crystal & case & functional & remark & result \\
\hline
a shorted capacitor of wurtzite Al0.67Sc0.33N (0001) between Mo(110) electrodes & 10 cation planes thick, ordered alloy with zigzag chains of the rarer cation, bcc Mo strained to fit the film, abrupt single-domain model & PBEsol on r2SCAN+rVV10 geometries & not checked against measurements & out-of-plane electric field in the film (negative if it opposes the polarization) 1.6 MV/cm \\
the gas-phase reaction Ta(NEt2)5 → Ta(NHEt)(NEt2)4 + C2H4 & - & ωB97M-V//PBE0-D3(BJ) & not checked against measurements & reaction enthalpy at 298 K 65.1 kJ/mol; Gibbs energy of reaction at 298 K and 1 bar 10 kJ/mol; Gibbs energy of reaction at 500 K and 1 bar -27 kJ/mol; Gibbs energy of reaction at 700 K and 1 bar -63 kJ/mol \\
AlHCl$_2$ on the Al/Co-terminated (110) surface of CoAl & - & detailed balance with unit sticking on RPBE//rev-vdW-DF2 & the same calculation in rev-vdW-DF2 missed its lab check on binding energies & log10 of the desorption rate constant in s⁻¹ (200 °C) -4.0; log10 of the desorption rate constant in s⁻¹ (300 °C) -0.5; log10 of the desorption rate constant in s⁻¹ (400 °C) 2.0 \\
a-Al$_2$O$_3$ with an OH site density of 7.2 sites/nm² & reaction [C5H9O2]* + MoCl5 → Cl* + [C5H9O2]MoCl4 at a full inhibitor layer of pivalic acid (bound by tBuCOOH + OH* → C5H9O2* + H2O; 3.6 per nm²), less one molecule per cell,, 1.11 nm² slab cell, gas phase at 10 Pa & transition-state theory on rev-vdW-DF2//r2SCAN+rVV10 & not checked against measurements; from a constrained structure, not a true saddle; one patch of a glass that a learned potential made; the slab has a lower form; with estimated vibrations & log10 of the rate constant of the reaction from the adsorbed state in s⁻¹ (400 °C) 1.8 \\
Pca2₁ HfO$_2$ with 12.5% Y on cation sites, compensated by vacancies on 3.12% of O sites & (001) film, 0% biaxial strain, one Hf$_{28}$Y$_4$O$_{62}$ SQS & LDA & not checked against measurements & theoretical band gap (counting any defect levels) 3.84 eV \\
bare (110) face of RuAl & Si atom (in ClSi; bonded to Cl, and to 2 Ru of the surface) of reacted SiH2Cl2 (split into ClSi (on Ru), 2 × H (on Ru) and Cl (on Al and Ru)), adsorbed at a surface density of 1.00 × 10¹⁴ per cm² & r2SCAN ΔSCF on r2SCAN+rVV10 geometries & its lab check passed, but had no case like this; other products may be lower & core-level Si 2p3/2 binding energy (from the Fermi level, calibrated to one measured line) 99.75 eV \\
the gas-phase reaction LaCl2(OiPr) → LaCl2 + OiPr & - & a collision-limit estimate on ωB97M(2)//PBE0-D3(BJ) & not checked against measurements & log10 of an upper bound on the high-pressure rate constant in s⁻¹ (200 °C) -36.6; log10 of an upper bound on the high-pressure rate constant in s⁻¹ (300 °C) -26.9; log10 of an upper bound on the high-pressure rate constant in s⁻¹ (400 °C) -20.1 \\
reduced-density amorphous InGaZnO$_4$ (ρ = 5.24 g cm⁻³) & O atom (neighbours Ga at 1.87 Å (which has 3 O), In at 2.12 Å (4 O), In at 2.16 Å (4 O); 1.98 Å from the defect) at an O vacancy (charge +1; the missing O was bonded to 1 In, 1 Ga and 1 Zn; nearest metals Ga at 1.5 Å, Zn at 2.0 Å, In at 2.4 Å, Zn at 3.0 Å and In at 3.6 Å) & r²SCAN & a learned potential made the glass; this form is never the stable one in HSE06 & net s spin on the atom (in its PAW sphere) 0.006 electrons; net p spin on the atom (in its PAW sphere) 0.060 electrons \\
reactant complex of the gas-phase abstraction Ru(EtCp)(dmpd) + OH → Ru(CH3C(CH2)CHC(CH2)CH2)(EtCp) + H2O & doublet; dmpd: 2,4-dimethylpentadienyl & r2SCAN-D4//ωB97X-D3(BJ) & not checked against measurements & enthalpy at 298 K relative to the separated reactants -129.2 kJ/mol \\
gaseous Mo(CO)(PF3) & name: carbonyl(trifluorophosphine)molybdenum & r2SCAN-D4//ωB97X-D3(BJ) & the singlet is spin-contaminated, so the true gap may differ much; a ground state's spin is unsure & electronic energy of the singlet relative to the triplet 0.09 eV \\
aqueous cleavage of the Si-N bond of Si(OSi(OH)3)(OH)2-NHSiH3 (a cluster model of nitride with silica on it) by F⁻ & explicit solvation by 3 further H2O, 1 mol dm⁻³ etchant, by an associative mechanism & ωB97M-V/SMD//B3LYP-D4 & this method missed its lab check; ωB97M-V's Si-N barriers are far below those from measured etch rates & gas-phase electronic part of the Gibbs energy barrier at 25 °C -143.7 kJ/mol; continuum solvation part of the Gibbs energy barrier at 25 °C 110.8 kJ/mol; zero-point part of the Gibbs energy barrier at 25 °C 15.2 kJ/mol; thermal enthalpy part of the Gibbs energy barrier at 25 °C -12.5 kJ/mol; entropic (-TΔS) part of the Gibbs energy barrier at 25 °C 85.7 kJ/mol \\
a-SiO$_2$ terminated by OH at an areal density of 4.1 nm⁻² & gain peak (mostly the O-H stretch of weakly hydrogen-bonded OH bonded to Si) in the infrared difference spectrum (after less before, reacting groups only, field normal to the surface, 20 cm-1 line width) of the step O-H* + Si(nPr)Cl3 → O-Si(nPr)Cl2* + HCl, cell area 1.5 nm² & r2SCAN+rVV10 & not checked against measurements; one small patch, and a learned potential made the glass; the product may have lower forms & infrared intensity gained (per cell, as that of one line of the same height) 13 km/mol \\
Si dangling bond backed by two C and one N near the nitrided SiO$_2$/4H-SiC(11-20) interface & 0.6 Å into the 4H-SiC from interface 1, total charge 0, reaction: Si• + HF → Si-F + H & LC-ωPBE + transition-state theory with a kT/h prefactor & one path at one site in one model; the products have a lower arrangement; not checked against measurements & log10 of the zero-point-corrected reverse rate per second (at 125 °C) -1.9; log10 of the zero-point-corrected reverse rate per second (at 400 °C) 4.4 \\
bcc molybdenum & Mn–vacancy pair, in the lowest-lying minimum on its diffusion path & GGA-PBEsol & a rival form or path lies close; this method missed its lab check & lowest principal value of the elastic dipole (positive if it expands the crystal) -16.4 eV; middle principal value of the elastic dipole (positive if it expands the crystal) -16.4 eV; highest principal value of the elastic dipole (positive if it expands the crystal) -15.8 eV \\
CuAu-type InGaAs$_2$ & In vacancy, alloy with ordered site occupancies, energetically preferred defect structure taken separately for each charge & DD-r2SCAN & not checked against measurements & lowest principal value of the elastic dipole (positive if it expands the crystal) (charge -2, Fermi level at the valence band top) -18.0 eV; middle principal value of the elastic dipole (positive if it expands the crystal) (charge -2, Fermi level at the valence band top) -9.8 eV; highest principal value of the elastic dipole (positive if it expands the crystal) (charge -2, Fermi level at the valence band top) -3.4 eV \\
phosphosilicate glass with one P to eight Si (modelled as Si32P4O74) & reaction Si-O + NH3 → Si-NH2 + H-O of one molecule with one Si-O bond, at one 1.62 Å bond picked as typical, with the attacked Si bonded to 4 O, and the leaving O to 2 Si at an angle of 131° to the bond & rev-vdW-DF2 on r2SCAN+rVV10 geometries & not checked against measurements; the glass is a bond-switching model & energy of the molecule beside the bond before it reacts (relative to the free gas and the empty glass) -0.13 eV \\
amorphous In-Ga-Zn oxide (In:Ga:Zn = 1:2:1) & O atom (neighbours Ga at 1.83 Å (which has 3 O), In at 2.16 Å (5 O), In at 2.21 Å (6 O); 2.78 Å from the defect) at an O vacancy (charge +1; the missing O was bonded to 1 In, 1 Ga and 1 Zn; nearest metals Ga at 1.9 Å, In at 2.1 Å, Zn at 2.1 Å, Zn at 3.4 Å and Ga at 3.5 Å) & r²SCAN & not checked against measurements; a learned potential made the glass; this form is never the stable one in HSE06 & isotropic ¹⁷O hyperfine coupling -67.0 MHz; principal ¹⁷O hyperfine value (smallest in size) -48.0 MHz; principal ¹⁷O hyperfine value (middle in size) -49.0 MHz; principal ¹⁷O hyperfine value (largest in size) -104 MHz \\
H-terminated Si(100)-(2×1), one H per surface dimer atom & reaction Mo(PhEt)2 → Mo(PhEt)* + PhEt (with further changes of bonds; Mo(PhEt)2 = bis(ethylbenzene)molybdenum), 1.18 nm² supercell & optB88-vdW//r2SCAN+rVV10 & not checked against measurements; a structure isn't fully relaxed; other bonds change too & reaction energy (from the separated reactants to the separated products) -0.53 eV \\
gas-phase ion-pair formation e⁻ + RuCpMe → RuMe⁺ + Cp⁻ + e⁻ & - & PBE0-D3(BJ)//ωB97X-D3(BJ) & not checked against measurements; a ground state's spin is unsure & thermochemical threshold energy at 0 K 9.46 eV \\
cubic indium sesquioxide & Pd in an interstitial position & DD-RSH-CAM & - & distance from the Pd atom to its nearest neighbour, O (charge +4) 1.99 Å; distance from the Pd atom to its nearest neighbour, O (charge +3) 2.01 Å; distance from the Pd atom to its nearest neighbour, O (charge +2) 2.20 Å; distance from the Pd atom to its nearest neighbour, O (charge +1) 2.22 Å; distance from the Pd atom to its nearest neighbour, O (charge 0) 2.04 Å \\
bare W(110) & surface W atom (bonded to 10 W, and to Ru of the adsorbate; level with the adsorbate-free surface's top heavy atom; one of 4 alike) beside the adsorbed product of the step RuCp2 → Ru(C5H5)* + C5H5*, coverage 0.88 per nm² & r2SCAN on r2SCAN+rVV10 geometries & the product may have lower forms & Bader charge of W (ground state) 0.14 e; Bader charge of W (with the core hole, counting its charge) -0.47 e; range of the initial-state W 4f7/2 shifts over the like atoms (highest less lowest) 0.19 eV \\
AlH(CH$_3$)$_2$(ad) → Al(CH$_3$)$_2$(ad) + H(ad) on Al/Ni-terminated NiAl(110) precovered with 12.8 × 10¹⁴ Al atoms/cm² & surface cell area 0.94 nm² & harmonic transition-state theory on rev-vdW-DF2 & this method missed its lab check on clean surfaces' barriers; an adsorbed state may be short-lived; the surface itself rearranges & log10 of the backward rate constant in s⁻¹ (300 °C, per site at unit coverages) 13.0 \\
gas-phase reaction Sc(triaz)3 → Sc(triaz)2 + triaz & triaz: 1,3-diisopropyltriazenido & ωB97M(2)//PBE0-D3(BJ) & not checked against measurements; the functionals disagree widely & bond dissociation enthalpy at 298 K 475.6 kJ/mol \\
Ge(100)-(2×1), with one H on each dimer atom & etch step (*Ge)GeF3 + HF(g) + HF(g) → *GeH + GeF4(g) + HF(g) (HF breaking the last Ge-Ge back bond, with a second HF as the proton's relay; once the site has reacted with 2 HF), 1.28 nm² cell & r2SCAN+rVV10 & not checked against measurements & co-adsorption energy of both molecules before reaction (negative if bound) -0.84 eV; reaction energy (from the separated reactants to the separated products, at the best site found) 0.47 eV \\
amorphous Ga-Zn-O with Ga:Zn = 1:1 & O atom (bonded to 1 Ga and 2 Zn; 1.91 Å from the defect) at interstitial H (charge -1; as a hydroxyl; nearest metals Ga at 2.5 Å, Ga at 2.5 Å, Zn at 2.5 Å, Zn at 2.6 Å and Zn at 2.8 Å) & r²SCAN & such values missed their lab check; a learned potential made the glass; metals trap two of the electrons, and in HSE06 such forms are almost never as stable as charge +1 & quadrupole coupling C_Q of ¹⁷O 4.27 MHz; field-gradient asymmetry η 0.43 \\
clean (111) surface of copper in comparison with amorphous SiO$_2$ bearing 4.1 OH per square nanometer & initial uptake of isopropoxodimethylaluminium after the inhibitor bis(dimethylamino)dimethylsilane (100 Pa; a layer with a one-molecule gap in each cell wherever it stays), at 10 Pa precursor & transition-state theory on optB88-vdW//r2SCAN+rVV10 (no better than guessing on published processes) & r2SCAN+rVV10 missed its lab check on sticking probabilities; first steps on ideal surfaces, not a film's selectivity; one patch of a glass that a learned potential made; the reference surface relaxed to a lower form; the slab has a lower form; this approach missed its lab check on selectivity; uptake on Cu(111) may be too high; uptake on SiO2 may be too high & log10 of the uptake rate on Cu(111) over that on SiO2 (150 °C) -0.1; log10 of the uptake rate on Cu(111) over that on SiO2 (250 °C) -0.5 \\
Al(CH$_3$CH(CH$_2$)CH$_3$)3Cl adsorbed on the Al/Ir-terminated IrAl(110) surface & - & optB88-vdW//rev-vdW-DF2 & the same calculation in rev-vdW-DF2 missed its lab check; a bond is so stretched that an adsorbate may be little more than its pieces & formation energy (against Al(s), CH4(g), HCl(g) and H2(g)) 4.76 eV \\
second transition state (TS2) in the mechanism by which HF cleaves the Ga–P bond of Ga(OH)$_2$(H$_2$O)-PH$_2$ (a cluster representing GaP) in water & 1 further explicit water, etchant at 1 mol/L, a path on which the metal first binds the new group; at this point: 3 H transfers & B3LYP-D4/C-PCM & - & Ga-P distance (bond to the leaving group) 2.363 Å; magnitude of the imaginary frequency 1143 cm-1 \\
[FeCl$_2$(H$_2$O)$_4$]⁺(aq) & sextet state, octahedral geometry & ωB97M-V/SMD//B3LYP-D4 with no outer waters & - & HOMO energy -10.473 eV; LUMO energy (may be a diffuse state) -1.916 eV; continuum solvation energy -391.8 kJ/mol; dipole moment (about the center of mass) 17.30 D \\
polar Pca2₁ orthorhombic Hf$_{0.5}$Zr$_{0.5}$O$_2$ & (011) film with ε$_{xx}$ = ε$_{yy}$ = -3% in the film plane, one quasirandom Hf$_{16}$Zr$_{16}$O$_{64}$ supercell, monodomain, index 1 for the long axis, index 3 for the polarization direction relative to fluorite & r2SCAN+rVV10 & - & clamped-ion piezoelectric constant e33 0.67 C/m²; internal-strain part of the piezoelectric constant e33 -2.51 C/m²; clamped-ion elastic constant C33 475 GPa \\
the gas-phase reaction MoO2Br2 + SiH3NHSiH3 → MoO2(N(SiH3)2)Br + HBr & second reactant: a molecular model of an imide bridge; surface modeled: silicon nitride & ωB97M-V//ωB97X-D3(BJ) & not checked against measurements & reaction enthalpy at 298 K 28.6 kJ/mol; Gibbs energy of reaction at 100 °C and 1 bar 38.3 kJ/mol; Gibbs energy of reaction at 200 °C and 1 bar 41.1 kJ/mol; Gibbs energy of reaction at 300 °C and 1 bar 43.7 kJ/mol; Gibbs energy of reaction at 400 °C and 1 bar 46.2 kJ/mol \\
P-doped Ge (Fd-3m, 3.4×10²⁰ cm⁻³, 0.781 at.% substitutional P) & periodic array of neutral dopants, at the undoped r2SCAN lattice, conduction band edge taken at L & r²SCAN & not checked against measurements & change from spin-orbit coupling in the Fermi level's depth in the band (undoped host with as many electrons in rigid bands) 0.000 eV \\